Calculated properties

DFT-PBEsol run on Sc2ZnGa, (110) film, about 9 Å thick, with Al for the outermost Ga finished: average nearest-neighbour interatomic distance = 2.841 angstrom, distance between the outermost atomic planes = 7.249 angstrom, separation between a replacement atom and the closest atom in the rest of the thin film = 2.879 angstrom